## Zr5Te6 in P-3m1, No. 164, Nb on the Zr site (Nb(Zr)) (site 1 of 4), site fraction 1/15
HSE06 results
ΔE_sub: 1.6 eV

## TaNbAsP in Cc, neutral Ta vacancy (site 2 of 2), 32-atom cell, from the pure elements
HSE06 results
energy of formation: 4.2 eV